DFT results

| Formula | Case | Functional | Remark | ⁶³Cu A-tensor eigenvalue with the smallest absolute value [MHz] | Principal value of A(⁶³Cu) with the second-largest magnitude [MHz] | Largest-magnitude principal value of the ⁶³Cu hyperfine tensor [MHz] | ⁶³Cu Fermi contact term due to core polarisation [MHz] |
|---|---|---|---|---|---|---|---|
| monoclinic HfO2 | Al_Hf-Cu_i, charge -1, spin 1/2, about C1 symmetry, nucleus: Cu with 2 O at 1.92 to 1.95 Å, 1 Al at 2.53 Å and 3 Hf at 2.60 to 2.84 Å, part of the defect and with the most spin | HSE06 hybrid DFT | transition-metal guests' couplings missed their lab check; this charge is never the stable one | 1727 | 1757 | 1896 | 9.04 |